With HSE06 hybrid DFT, we obtain for the zinc–carbon complex ($\mathrm{Zn_{Ga}}$–$\mathrm{C_{O}}$) in beta-gallium(III) oxide [C2/m, no. 12] (in its lowest form at each charge) (remark: not checked against measurements) a change in charged-state formation energy at E$_F$ = VBM, q = +3, hydrostatic ΔV/V = -1.5% of 144 meV, a change in charged-state formation energy at E$_F$ = VBM, q = +3, hydrostatic ΔV/V = +1.5% of -159 meV, a formation enthalpy change of the defect in charge state +3 with -2% equibiaxial strain in the (001) plane, Fermi energy at the valence-band edge of 247 meV, a formation enthalpy change of the defect in charge state +3 with +2% equibiaxial strain in the (001) plane, Fermi energy at the valence-band edge of -26 meV, a ΔE^f (q = +3, E$_F$ = E$_v$, σ ∥ [100], ε = -1%) of 36 meV and a ΔE^f (q = +3, E$_F$ = E$_v$, σ ∥ [100], ε = +1%) of -39 meV.

With HSE06 hybrid DFT, we obtain for a C vacancy near the interface of SiO2 on 4H-SiC(1-100) (0.2 Å into the 4H-SiC from interface 1, at a site bonded to 1 O + 3 Si, Fermi level at the VBM of 4H-SiC, against graphite) (remark: one site in one model; the defect moves or rebonds away from this site; its rebonding leaves an atom further out short of a bond; not checked against measurements) a formation energy of the +1 charge state of -3.51 eV, a formation energy of the 0 charge state of -2.02 eV and a formation energy of the -1 charge state of 1.79 eV.

With HSE06-D3(BJ) on r²SCAN+rVV10 geometries, we obtain for one Br atom on free-standing monolayer h-BN, Stone–Wales defected (the relaxed defect's two sides differ, and one is called the upper, at the transition state for passing through) (remark: bonds of the sheet break open; new bonds form within the sheet; the guest pulls one of the sheet's atoms from its place; the atom heals the defect) a total magnetic moment of 1 μ_B and a calculated Γ–Γ electronic gap with 72 membrane atoms per supercell of 3.54 eV.

Calculations on a Zn atom (with a share of the trapped electrons; neighbours O at 1.91, 1.96 and 2.48 Å; nearest metal Ga at 2.51 Å; 1.54 Å from the defect) at an O vacancy holding one H (charge -1; as H on metal; the missing O was bonded to 1 In, 1 Ga and 2 Zn; nearest metals Zn at 1.5 Å, Ga at 1.7 Å, Zn at 2.0 Å, In at 2.6 Å and Ga at 3.5 Å) in amorphous oxide with a metal composition of In:Ga:Zn = 1:3:6 with r2SCAN meta-GGA (remark: such values missed their lab check; a learned potential made the glass; metals trap two of the electrons, and in HSE06 such forms are almost never as stable as charge +1) yield a C_Q (e²qQ/h) of ⁶⁷Zn of 38.1 MHz and an EFG asymmetry parameter η of 0.43.

Calculations on a Ta atom (bonded to 5 Cl, and to F of the surface) of intact adsorbed TaCl5 on β-Si$_3$N$_4$(0001) with 6.0 F and 6.0 NH per nm² (coverage 0.67 per nm²) with PBEsol ΔSCF on r²SCAN+rVV10 geometries (remark: not checked against measurements; less sure, as electrons probably drifted into a level that the hole pulls down; less sure for a transition metal in a compound) yield a Ta 4f7/2 BE shift from Ta with 5 bonded Cl neighbors in TaCl$_5$ vapor of -1.10 eV.

Calculations on the gas-phase protolysis NbF4I + HI → NbF3I2 + HF with ωB97X-D3(BJ) yield a reaction entropy change ΔS at 298 K and a pressure of 1 bar of -6.5 J/(mol K) and a ΔZPE of reaction of 5.8 kJ mol⁻¹.

Calculations on the band of the antisymmetric Cu-O stretch of O bonded to three Cu (2 modes per cell) at the reacting site after the step MoO2Cl2 → MoOCl2* + O* on Cu(111) with no preadsorbed species (0.9 nm² cell) with r²SCAN+rVV10 (remark: such values missed their lab check in r2SCAN+rVV10; the product may have lower forms) yield a position of the band's lowest-lying mode in the harmonic approximation of 434 cm⁻¹ and a harmonic wave number of the uppermost mode in the band of 445 cm⁻¹.

Calculations on indium diffusing by the vacancy mechanism in trigonal tungsten semicarbide [P$\bar{3}$1m, no. 162] (on W's site, paired with a vacancy of W) with r2SCAN meta-GGA yield a Bader charge of In in the lowest-energy configuration of 0.36 e, a m_In, lowest-energy state of 0 μ_B, a relaxation volume Ω$_{rel}$ of the lowest-energy state of 1.1 Å^3, a shortest In-C distance in the lowest-energy state of 2.55 angstrom and a shortest In-W distance in the lowest-energy state of 2.73 angstrom.

With rev-vdW-DF2, we obtain for decomposition of adsorbed CHCHO to adsorbed HCO and adsorbed CH on the Rh(100) surface (remark: not checked against measurements) an energy of reaction with all species adsorbed separately of -0.69 eV.

Calculations on calcium on the gallium site in tetragonal ordered Ga$_{0.5}$Al$_{0.5}$Sb [P$\bar{4}$m2, no. 115] (an ordered alloy) with r²SCAN+rVV10 with HSE06 band edges (remark: this method missed its lab check) yield a most positive stable charge state of 0.00 e and a minimum stable charge state of -1 e.

Calculations on the potassium–magnesium complex ($\mathrm{K_{i}}$–$\mathrm{Mg_{Si}}$) in quartz (silicon dioxide) [P3$_2$21, no. 154] (charge 0, spin 1/2, about C1 symmetry, nucleus: Si with 4 O at 1.59 to 1.66 Å, 3.65 Å from the atom with the most spin) with r²SCAN on HSE06 geometries (remark: HSE06, which gave the structure, may spread the hole too far; the isotropic part lacks core polarization) yield an isotropic HFCC of ²⁹Si of 7.41 MHz and a b(²⁹Si) (A∥ = a + 2b) of -1.93 MHz.

Calculations on the strontium–strontium complex ($\mathrm{Sr_{Hf}}$–$\mathrm{Sr_{Hf}}$) in ordered Hf$_{0.5}$Zr$_{0.5}$O$_2$ [Pc, no. 7] (polar orthorhombic phase, Hf and Zr in alternate (001) planes, charge -1, spin 1/2, about C1 symmetry, nucleus: Zr with 7 O at 2.02 to 2.29 Å, 3.99 Å from the atom with the most spin) with r²SCAN on HSE06 geometries (remark: this charge is never the stable one) yield a ⁹¹Zr nuclear quadrupole coupling constant (NQCC) of 22.9 MHz and an integrated spin magnetization in the atom's Voronoi volume of 0.010 electrons.

With r²SCAN with HSE06 band edges, we obtain for calcium on the boron site in cubic boron arsenide [F$\bar{4}$3m, no. 216] (with the pure elements as reservoirs) (remark: not converged with the cell's size; not checked against measurements) a formation energy for E$_F$ in the middle of the band gap of 4.53 eV and a ground-state defect charge for E$_F$ − E$_V$ = E$_g$/2 of -1 e.

With RPBE on rescaled rev-vdW-DF2 geometries, we obtain for subsurface O_i beneath Co/Si-terminated CoSi$_2$(110) (the most weakly bound atom of an adsorbed layer of 9.9 O atoms/nm² (8 per cell), with the others left on the surface, most stable site 2.15 to 4.3 Å deep) (remark: the same calculation in rev-vdW-DF2 missed its lab check on pure metals) a ΔE relative to on-surface O of 2.61 eV.

With HSE06 ΔSCF on r²SCAN+rVV10 geometries, we obtain for a surface O atom (bonded to H and 3 In; 0.8 Å below the adsorbate-free surface's top heavy atom) beside reacted acetic acid (split into C2H3O2 (on In) and H (on O)) on hydroxylated bixbyite In2O3(111), with 3.4 bridging OH per nm² (coverage 0.56 per nm²) (remark: other products may be lower) an O 1s BE (vs. E$_{vac}$ of the adsorbate-free surface, one-point calibration to experiment) of 536.55 eV and an O 1s core-level shift with respect to the substrate line of 2.72 eV.

Calculations on the reaction iPr-amd* + HCOOH* → HiPr-amd* + HCOO* on Co(0001) (HiPr-amd: N,N'-diisopropylacetamidine, iPr-amd: N,N'-diisopropylacetamidinate) with optB88-vdW//rev-vdW-DF2 (remark: not checked against measurements) yield an energy of reaction with all species adsorbed separately of -0.49 eV.

Calculations on Y on Ge's site in alpha-quartz GeO2 [P3121] (charge -1) with r2SCAN meta-GGA yield an average partial charge from Bader analysis of 2 oxygen atoms 3.7 Å away from the defect center of -1.26 e and a QTAIM charge of a single O atom 4.0 Å away from the defect centre of -1.27 e.

With r²SCAN+rVV10, we obtain for layered hexagonal Al$_{0.67}$Sc$_{0.33}$N alloyed with Mg and Si (8.33% and 8.33% of the cation sublattice, respectively), flat layers imposed (stress-free, one quasi-random Al24Sc16Si4Mg4N48 cell) (remark: not checked against measurements) an E − E$_{wz}$ of 86.9 meV per formula unit.

Calculations on AlN(0001), with three F for every four top Al atoms, after replacing 1.0 N per nm² by 3 F each (1.00 nm² cell) with HSE06//r²SCAN+rVV10 (remark: a rebuilt layer, which a real surface needn't reach; the polar slab has an unscreened field) yield a modification-induced vacuum level shift, measured against the potential deep inside the slab of 0.53 eV.

Calculations on an O atom (neighbours Zn at 1.95 Å (which has 5 O), In at 2.02 Å (5 O), In at 2.34 Å (6 O); 1.89 Å from the defect) at an O vacancy (charge +2; the missing O was bonded to 3 In and 1 Ga; nearest metals In at 2.1 Å, In at 2.5 Å, In at 2.5 Å, Ga at 2.8 Å and Ga at 3.7 Å) in amorphous oxide with a metal composition of In:Ga:Zn = 3:2:1 (1 eV broadening, energy scale calibrated to ZnO's measured peak) with r²SCAN with half a core hole (remark: not checked against measurements; a learned potential made the glass) yield a X-ray absorption cross-section σ at O K-edge peak 1 of 3 of 1.04 Mb, an absolute height of the 2nd of 3 peaks in the oxygen K-edge absorption spectrum of 0.62 Mb and an O K-edge XANES intensity at the top of peak 3 of 3 (as a cross section) of 0.65 Mb.

Calculations on an In atom (bonded to 5 O and 1 H; to 5 O without the defect; 2.38 Å from the defect) at interstitial H (charge -1; as H on metal; nearest metals Ga at 1.8 Å, In at 2.1 Å, In at 2.4 Å, In at 3.3 Å and Ga at 3.5 Å) in a-InGaO (In:Ga = 1:2) with r2SCAN meta-GGA (remark: not checked against measurements; a learned potential made the glass; usually not the lowest form at this charge; includes a lasting rearrangement of the glass; without the cell's charged background, about 0.2 eV higher per unit of positive charge; with the core hole its sign may differ) yield an initial-state chemical shift of the In 1s binding energy from its mean in the defect-free film of -0.31 eV and an initial-state indium 1s core-electron binding energy minus that of the same atom without the defect of -0.17 eV.

Calculations on the band of the antisymmetric Sn-H stretch of SnH3 bonded to Si (one mode per cell) at the reacting site after the step SnH4(g) → SnH3* + H* (at two bonded surface atoms (bare Si and bare Si)) on H/Si(110) (H-capped everywhere but the reacting site) (1.3 nm² cell) with r²SCAN+rVV10 (remark: the product may have lower forms) yield a mean length of the bonds involved in the stretch of 1.716 angstrom and a bond-parallel Cartesian force constant k$_∥$ between the two bonded atoms of 12.4 eV/Å².

Calculations on an oxygen interstitial in monoclinic zirconium dioxide [P2$_1$/c, no. 14] (net spin 1 μB at charge +1 and 0 μB at charge 0) with r2SCAN meta-GGA (remark: one charge is never the lowest (negative U); one vibration describes it poorly; such values missed their lab check) yield an effective phonon energy ħΩ in charge state +1, along the +1/0 configuration coordinate of 24 meV, a dimensionless Huang–Rhys coupling constant S for the defect relaxing in charge state 0 from its charge +1 geometry of 45, an effective phonon energy ħΩ in charge state 0, along the +1/0 configuration coordinate of 32 meV and a FWHM at 0 K of the luminescence from electron capture by a centre of charge +1 of 0.41 eV.

With transition-state theory on r²SCAN+rVV10, we obtain for Zr_1 on Mo(211) (remark: this method missed its lab check on barriers; the program warned about an electronic state; the slab's magnetism may be an artefact; the prefactor is assumed, and may be tenfold off) a k$_{ex}$ per path, adatom ↔ surface atom (T = 25 °C) of 6.8e-15 s⁻¹, a k$_{ex}$ per path, adatom ↔ surface atom (T = 100 °C) of 1.5e-09 s⁻¹, a k$_{ex}$ per path, adatom ↔ surface atom (T = 250 °C) of 0.0018 s⁻¹ and a k$_{ex}$ per path, adatom ↔ surface atom (T = 400 °C) of 4.2 s⁻¹.

Calculations on the reaction Ru(C2H5)Cp(CO)2* → Ru(CH3CH)Cp(CO)2* + H* on Ru(10-15) precovered with 8.9 O per nm² (1.69 nm² cell) with optB88-vdW//rev-vdW-DF2 (remark: the same calculation in rev-vdW-DF2 missed its lab check on clean surfaces' barriers; the layer has a lower arrangement that the search missed; the layer rearranges into a higher form than its reference, and a lower one may exist; the search may have missed a lower arrangement of the layer; any barrier to entering the layer is left out) yield an apparent activation energy relative to the gas-phase reactant of -1.16 eV.

With CCSD(T)//ωB97X-D3(BJ), we obtain for the gas-phase ligand exchange TaF5 + Ga(CH3)3 → Ta(CH3)F4 + Ga(CH3)2F (remark: not checked against measurements) an enthalpy change of the reaction at 298 K of 38.1 kJ mol⁻¹.

With HSE06 hybrid DFT, we obtain for the yttrium vacancy in C-type yttria (on the Y site with 6 O neighbours at a mean 2.28 Å, net spin 1 μB at charge -2 and 0 μB at charge -3) (remark: one charge is never the lowest (negative U); the carrier changes its orbital on the way; the host also self-traps holes; such barriers missed their lab check, and real ones can be far lower) a non-radiative hole-capture barrier by Marcus theory, starting from charge state -3 of 0.04 eV.

With r²SCAN+rVV10, we obtain for the reaction Al-O + HCl → Al-Cl + H-O of one molecule with one Al-O bond in amorphous Al3O3N (at one 1.76 Å bond picked as typical, with the attacked Al bonded to 2 O and 2 N, and the leaving O to 3 Al at angles of 93° and 137° to the bond) (remark: a learned potential made the glass) a ΔZPE of the pre-reaction complex (vs. free molecule + bare glass) of 0.11 eV.

With PBEsol ΔSCF on r²SCAN+rVV10 geometries, we obtain for an F atom (in C5HF6O2; bonded to C; F-C 1.32 Å; one of 2 alike) of reacted hexafluoroacetylacetone (enol) (split into C5HF6O2 (on Hf and O) and H (on O)) on bare monoclinic HfO2(001) (coverage 0.95 per nm²) (remark: its lab check passed, but had no case like this; the surface is metastable, as it has a lower form; other products may be lower) a F 1s BE (vs. E$_{vac}$ of the adsorbate-free surface, one-point calibration to experiment) of 693.39 eV.

With r²SCAN with a full core hole, we obtain for an O atom (neighbours Ga at 1.78 Å (which has 4 O), Ga at 1.80 Å (4 O), Zn at 2.44 Å (5 O)) in a-GaZnO (Ga:Zn = 1:2) (defect-free, quenched sample 7, rearranged to a lower form, 1 eV broadening, energy scale calibrated to ZnO's measured peak) (remark: such values missed their lab check; a learned potential made the glass) an oxygen K-edge XAS onset (0.25 Mb cross-section threshold) of 531.70 eV, a normalized first moment of the O K-edge XAS spectrum over 528–548 eV of 538.55 eV, an oxygen K-edge absorption peak energy (1st of 3 peaks) of 533.9 eV, an O K-edge absorption peak energy (2nd of 3 peaks) of 536.6 eV and an E$_{peak}$ (O K-edge absorption, peak 3 of 3) of 540.9 eV.

With r2SCAN meta-GGA, we obtain for carbon on the oxygen site in α-aluminum oxide [R$\bar{3}$c, no. 167] (net spin 1 μB at charge +1 and 2 μB at charge 0) (remark: one charge is never the lowest (negative U); this method missed its lab check) a (1+/0) CTL above the VBM of 1.88 eV and a (1+/0) CTL below the CBM of 5.27 eV.

Calculations on cleavage along a (111) plane doped with Ru at Ir sites in cubic iridium [Fm$\bar{3}$m, no. 225] (3.91 Ru per nm² or 1 per 4 primitive cells of the plane, neutral cell, cut between atomic planes 2.22 Å apart) with PBEsol on rescaled r²SCAN geometries (remark: not checked against measurements; may be of another magnetic state) yield a relaxed work of separation W$_{sep}$ (both surfaces combined) of 5.49 J m⁻².